| crystal | system | functional | remark | electron Schottky barrier height shift, doped minus undoped [eV] |
|---|---|---|---|---|
| Be substituting for Ga at the Pt(311)/GaN(10-10) interface | 0.67×10¹⁴ per cm² | r2SCAN | an idealized interface; this method failed its lab check on Si and Ge | 0.02 |
| Ge substituting for Ga at the Al(001)/GaAs(001) interface, As-terminated | 1.56×10¹⁴ per cm² | HSE06 | an idealized interface; the same calculation in r2SCAN failed its lab check on Si and Ge | -0.52 |
| B in place of Ge at the interface of NiGe(212) on Ge(001) | 1.55×10¹⁴ per cm² | r2SCAN | the Fermi level reaches a band edge; an idealized interface; this method failed its lab check | 0.05 |
| C in place of Si at the interface of IrSi(001) on Si(111) | 1.3×10¹⁴ per cm² | HSE06 | another sort of site lies lower; an idealized interface; the same calculation in r2SCAN failed its lab check | 0.01 |
| Al in place of Si at the interface of NiSi2(001) on Si(001) | 1.69×10¹⁴ per cm² | HSE06 | an idealized interface; the same calculation in r2SCAN failed its lab check | 0.06 |
| antimony replacing germanium or silicon at the interface of C49-TiSi2(010) on Si0.5Ge0.5(001) | 0.81×10¹⁴ per cm² | r2SCAN | an idealized interface; this method failed its lab check | 0.03 |
| Y3Si5(0001)/Si(111) contact with Ga dopant atoms on interfacial Si sites | 0.65×10¹⁴ per cm² | r2SCAN | a nearly equal site gives another shift; an idealized interface; this method failed its lab check | 0.11 |
| interfacial bismuth impurity on silicon lattice sites, NiSi(001) on Si(001) | 0.56×10¹⁴ per cm² | r2SCAN | an idealized interface; this method failed its lab check | -0.05 |
| NiSi(100)/Si(111) contact with Sn dopant atoms on interfacial Si sites | 1.3×10¹⁴ per cm² | HSE06 | an idealized interface; the same calculation in r2SCAN failed its lab check | -0.06 |
| Sb in place of Si at the interface of WSi2(110) on Si(111) | 1.95×10¹⁴ per cm² | HSE06 | a nearly equal site gives another shift; an idealized interface; the same calculation in r2SCAN failed its lab check | -0.38 |
| interstitial F at the C49-TiSi2(010)/Si(001) interface | 1.69×10¹⁴ per cm² | r2SCAN | another sort of site lies lower; a lone dopant may differ; an idealized interface; this method failed its lab check | 0.03 |
| substitutional In on the Ga site at the Pd(001)/GaAs(001) interface | 1.56×10¹⁴ per cm² | HSE06 | a coarse k-mesh; an idealized interface; the same calculation in r2SCAN failed its lab check on Si and Ge | 0.02 |